* Ni₈O₉ (C2/m, monoclinic): r²SCAN+U atomic volume 9 Å3/atom
* Cu₂TeS₃ (P31m, trigonal): r²SCAN+rVV10 atomic volume 24 Å3/atom
* PtNi₂Fe (I4̄m2, tetragonal): GGA-PBE atomic volume 12 Å3/atom
* Co₄NbZr (F4̄3m, cubic): GGA-PBEsol atomic volume 13 Å3/atom